{"formula": "α-quartz SiO2(10-10) with 7.6 vicinal silanols per nm²", "case": "etch step (*O)3Si(OH) + HCl(g) → (*O)3SiCl + H2O(g) (HCl replacing OH), 1.31 nm² supercell", "xc": "r²SCAN+rVV10", "remark": "charges from the smooth valence density", "net Bader charge on the Si atom involved in the reaction at the transition state [e]": 3.16, "net Bader charge on the O atom involved in the reaction at the transition state [e]": -1.36, "net Bader charge on the Cl atom involved in the reaction at the transition state [e]": -0.74, "net Bader charge on the H atom involved in the reaction at the transition state [e]": 0.66}
{"formula": "amorphous Si3N4 with 4.3 NH2 and 4.3 NH per nm²", "case": "reaction [C5H7O2]* + MoCl5 → Cl* + [C5H7O2]MoCl4 at a full inhibitor layer of acetylacetone (enol) (bound by Hacac + NH2* → C5H7O2* + NH3; 3.4 per nm²), less one molecule per cell,, 1.16 nm² cell", "xc": "r²SCAN+rVV10", "remark": "one patch of a glass that a learned potential made; the slab has a lower form", "net Bader charge of the reacting Si atom at the TS [e]": 3.07, "net Bader charge of the reacting O atom at the TS [e]": -1.22, "net Bader charge of the reacting Mo atom at the TS [e]": 2.08, "net Bader charge of the reacting Cl atom at the TS [e]": -0.53}
{"formula": "otherwise hydrogen-covered 4H-SiC(000-1)", "case": "reaction SiH3CH3(g) → SiH2CH3* + H* (dissociative adsorption) at two neighbouring top atoms (bare C and bare C), surface cell area 0.98 nm²", "xc": "r²SCAN+rVV10", "remark": "its electronic state is in doubt", "net Bader charge of the reacting Si atom at the saddle point [e]": 2.67, "net Bader charge of the reacting H atom at the saddle point [e]": -0.53}